According to r2SCAN, Ga2AlO4 [C2/m] (temperature: 300) has a lattice contribution to the c-axis thermal conductivity at 300 K from Boltzmann transport theory at the r2SCAN level of 9.68 W/(m·K).